compound  space group  case  method  remark  result
Pt2AuSn4  R-3m  +1% biaxial strain in the (0001) plane  GGA-PBEsol  -  D(E) averaged from about 0.2 eV below to about 0.2 eV above E<sub>F</sub> 0.324 states/eV per atom; strain-induced change in total energy 2.298 meV/atom; mean in-plane normal stress in the tension-positive convention 1.835 GPa
CoNi<sub>6</sub>Ga  P4/mmm  -  GGA-PBEsol  -  D(E) averaged from about 0.2 eV below to about 0.2 eV above E<sub>F</sub> 1.181 states/eV per atom; spin polarization near the Fermi level -60.85 %; largest on-site spin moment 1.735 μ_B
MoRuCo  Amm2  (001) biaxial strain, ε = +1%  GGA-PBEsol  -  D(E) averaged from about 0.2 eV below to about 0.2 eV above E<sub>F</sub> 1.039 states/eV per atom; strain-induced change in total energy 4.284 meV/atom; mean in-plane normal stress in the tension-positive convention 5.198 GPa
Y<sub>2</sub>FeAu  P4/mmm  (001) biaxial strain, ε = -1.5%  r²SCAN  doubtful  D(E) averaged from about 0.2 eV below to about 0.2 eV above E<sub>F</sub> 0.866 states/eV per atom; mean carrier speed at the Fermi energy 3.850 10⁵ m/s; largest on-site spin moment 2.629 μ_B; strain-induced change in total energy 4.297 meV/atom; mean in-plane normal stress in the tension-positive convention -1.935 GPa
Cs2Cd2SbBi  P4mm  -  HSE  -  D(E) averaged from about 0.2 eV below to about 0.2 eV above E<sub>F</sub> 0.053 states/eV per atom
AgAl<sub>4</sub>  R-3m  -  GGA-PBEsol  -  D(E) averaged from about 0.2 eV below to about 0.2 eV above E<sub>F</sub> 0.343 states/eV per atom
HfNb<sub>3</sub>CN<sub>2</sub>  Imm2  -  DFT-LDA  -  D(E) averaged from about 0.2 eV below to about 0.2 eV above E<sub>F</sub> 0.450 states/eV per atom
MgTi<sub>3</sub>Pt<sub>4</sub>  R-3m  at the lattice parameters of MgTi<sub>3</sub>Co<sub>4</sub>  r²SCAN  -  D(E) averaged from about 0.2 eV below to about 0.2 eV above E<sub>F</sub> 0.715 states/eV per atom
Ta<sub>5</sub>Cr<sub>2</sub>  R-3m  -  optPBE-vdW  -  D(E) averaged from about 0.2 eV below to about 0.2 eV above E<sub>F</sub> 1.129 states/eV per atom
FeIr<sub>4</sub>In<sub>3</sub>  P4/mmm  (001) biaxial strain, ε = -1.2%  GAM  doubtful: it relaxed to a cell whose proportions differ from the given one's by over 8%  D(E) averaged from about 0.2 eV below to about 0.2 eV above E<sub>F</sub> 0.450 states/eV per atom; spin polarization near the Fermi level -34.42 %; largest on-site spin moment 3.426 μ_B; strain-induced change in total energy 0.804 meV/atom; mean in-plane normal stress in the tension-positive convention -0.693 GPa
ordered Sr<sub>0.25</sub>Ca<sub>0.75</sub>Ni  P3m1  -  r²SCAN  -  D(E) averaged from about 0.2 eV below to about 0.2 eV above E<sub>F</sub> 0.640 states/eV per atom; spin polarization near the Fermi level 17.77 %; Voigt–Reuss–Hill shear modulus 14.37 GPa; Hill-averaged Young's modulus 37.43 GPa; C<sub>11</sub> 79.59 GPa; C<sub>12</sub> 27.56 GPa
Mg<sub>3</sub>Pt<sub>3</sub>Ga<sub>2</sub>  Immm  -  GGA-PBEsol  -  D(E) averaged from about 0.2 eV below to about 0.2 eV above E<sub>F</sub> 0.281 states/eV per atom